DFT results

According to GGA-PBE, ZrNbO₄ (R3̄m, #166) (ε_[112̄0] = -0.75%, uniaxial) has a density of states within about 0.2 eV of the Fermi level of 0.963 states/eV per atom, an energy relative to the unstrained cell of 0.399 meV/atom and a uniaxial stress, positive in tension of -1.510 GPa. At the GGA-PBE level, TaMo (Cmmm, #65) shows a density of states within about 0.2 eV of the Fermi level of 0.726 states/eV per atom and a mean Fermi velocity of 6.483 10⁵ m/s. At the GGA-PBEsol level, GeCSi₆ (Cm, #8) shows a density of states within about 0.2 eV of the Fermi level of 0.105 states/eV per atom. According to r2SCAN+rVV10, CoPdNi₂Ge₄ (Pm, #6) ((001) plane strained biaxially by -3.6%, remaining dimensions unchanged) has a density of states within about 0.2 eV of the Fermi level of 0.277 states/eV per atom. According to GGA-PBE, tau-AlMn has a density of states within about 0.2 eV of the Fermi level of 0.536 states/eV per atom, a mean Fermi velocity of 4.678 10⁵ m/s, a spin polarisation near the Fermi level of -39.73 %, a shear modulus (Hill average) of 82.89 GPa, a Young's modulus (Hill average) of 205.4 GPa and an elastic constant C11 of 285.7 GPa. At the GGA-PBE level, B2 ruthenium monoaluminide (Pm3̄m, #221) (-1.2% (001) biaxial strain) shows a density of states within about 0.2 eV of the Fermi level of 0.780 states/eV per atom, a mean Fermi velocity of 5.602 10⁵ m/s, an energy relative to the unstrained cell of 4.003 meV/atom and a mean in-plane stress, positive in tension of -4.059 GPa. At the LAK level, FePtNi₂ (P2/m, #10) shows a density of states within about 0.2 eV of the Fermi level of 0.600 states/eV per atom, a mean Fermi velocity of 4.030 10⁵ m/s, a spin polarisation near the Fermi level of -57.65 % and a largest spin moment on one atom of 3.221 μB. At the SCAN level, metallic silver (Fm3̄m, #225) shows a density of states within about 0.2 eV of the Fermi level of 0.257 states/eV per atom and a mean Fermi velocity of 14.70 10⁵ m/s. At the GGA-PBEsol level, CrNb2CN2 (Immm) (+1.2% biaxial strain in the (001) plane) shows a density of states within about 0.2 eV of the Fermi level of 0.509 states/eV per atom, a spin polarisation near the Fermi level of 12.46 %, a largest spin moment on one atom of 1.861 μB, an energy relative to the unstrained cell of 5.267 meV/atom and a mean in-plane stress, positive in tension of 6.950 GPa. According to GGA-PBEsol, L10 AuAg (+0.5% (100) biaxial strain) has a density of states within about 0.2 eV of the Fermi level of 0.238 states/eV per atom, a mean Fermi velocity of 11.69 10⁵ m/s, an energy relative to the unstrained cell of 0.576 meV/atom and a mean in-plane stress, positive in tension of 1.131 GPa. At the LDA (VWN) level, Ti2NbN3 (P-3m1) shows a density of states within about 0.2 eV of the Fermi level of 0.450 states/eV per atom. According to rVV10, GaBP2 (P-3m1) (on the lattice of AlBP2) has a density of states within about 0.2 eV of the Fermi level of 0.317 states/eV per atom. At the SCAN level, a nanosheet of niobium(IV) selenide (biaxial strain ε∥ = +2.4%) shows a density of states within about 0.2 eV of the Fermi level of 0.952 states/eV per atom, an energy relative to the unstrained cell of 15.05 meV/atom and a mean in-plane stress, positive in tension of 2.823 N/m. According to r²SCAN, Fe₅Co₃Ni₂ (Cmmm, #65) (+2% (001) biaxial strain) has a density of states within about 0.2 eV of the Fermi level of 0.767 states/eV per atom, a spin polarisation near the Fermi level of -69.02 % and a largest spin moment on one atom of 2.892 μB. According to GGA-PBE, PbHgTe₂ (R3̄m, #166) has a density of states within about 0.2 eV of the Fermi level of 0.360 states/eV per atom and a mean Fermi velocity of 6.250 10⁵ m/s. According to GGA-PBE, LiSc₂Ga₂ (P4/mbm, #127) has a density of states within about 0.2 eV of the Fermi level of 0.750 states/eV per atom. According to GGA-PBE, MgZn (P6̄m2, #187) has a density of states within about 0.2 eV of the Fermi level of 0.291 states/eV per atom and a mean Fermi velocity of 10.98 10⁵ m/s. At the GGA-PBE level, palladium monogermanide (P6₃/mmc, #194) shows a density of states within about 0.2 eV of the Fermi level of 0.553 states/eV per atom. At the LDA (VWN) level, Cr₂SbP₂ (P6₃/mmc, #194) shows a density of states within about 0.2 eV of the Fermi level of 1.015 states/eV per atom. At the LDA level, a sheet of HfZrSe4 (on the lattice of HfZrS4) shows a density of states within about 0.2 eV of the Fermi level of 0.139 states/eV per atom. At the GGA-PBE level, Fe₅CoPtNi (P4/mmm, #123) shows a density of states within about 0.2 eV of the Fermi level of 0.990 states/eV per atom, a spin polarisation near the Fermi level of -39.58 % and a largest spin moment on one atom of 2.602 μB. At the GFN1-xTB (tight binding) level, Si5C3Ge2 (R3m) (+3% biaxial strain in the (0001) plane) shows a density of states within about 0.2 eV of the Fermi level of 0.052 states/eV per atom, an energy relative to the unstrained cell of 17.99 meV/atom and a mean in-plane stress, positive in tension of 6.271 GPa. According to SCAN, NbTa₃Si₄ (Pmmm, #47) has a density of states within about 0.2 eV of the Fermi level of 0.421 states/eV per atom. At the revTPSS level, ScAg₂Cd (Fm3̄m, #225) shows a density of states within about 0.2 eV of the Fermi level of 0.617 states/eV per atom and a mean Fermi velocity of 5.273 10⁵ m/s. According to GGA-PBE, ScBN2 (C2/m) has a density of states within about 0.2 eV of the Fermi level of 0.123 states/eV per atom. According to r²SCAN, VOS (Cmmm, #65) (at 8 GPa) has a density of states within about 0.2 eV of the Fermi level of 0.278 states/eV per atom, a spin polarisation near the Fermi level of 95.27 % and a largest spin moment on one atom of 1.369 μB. According to LDA, MnTe (P63/mmc) (+1.2% biaxial strain in the (0001) plane) (remark: doubtful) has a density of states within about 0.2 eV of the Fermi level of 0.245 states/eV per atom. At the GGA-PBE level, MnB2 (P6/mmm) (-1.2% biaxial strain in the (11-20) plane) (remark: not the ground state) shows a density of states within about 0.2 eV of the Fermi level of 0.308 states/eV per atom, a mean Fermi velocity of 4.950 10⁵ m/s, a spin polarisation near the Fermi level of 0.50 %, a largest spin moment on one atom of 1.663 μB, an energy relative to the unstrained cell of 3.670 meV/atom and a mean in-plane stress, positive in tension of -6.892 GPa. In the lab, unstrained MnB2 (P6/mmm) shows an ordered moment of 2.6 μB (for Mn, 77 K). At the GGA-PBE level, Cu4SnN4 (P-43m) shows a density of states within about 0.2 eV of the Fermi level of 0.708 states/eV per atom. According to r²SCAN, IrPt3Ge2Si2 (Pm) (+3% biaxial strain in the (001) plane, other dimensions held) has a density of states within about 0.2 eV of the Fermi level of 0.291 states/eV per atom. According to GGA-PBE, TiWC (P3m1, #156) has a density of states within about 0.2 eV of the Fermi level of 0.326 states/eV per atom and a mean Fermi velocity of 2.209 10⁵ m/s. At the LDA level, ScAgC2 (P4/nmm) (at 6 GPa) shows a density of states within about 0.2 eV of the Fermi level of 0.197 states/eV per atom.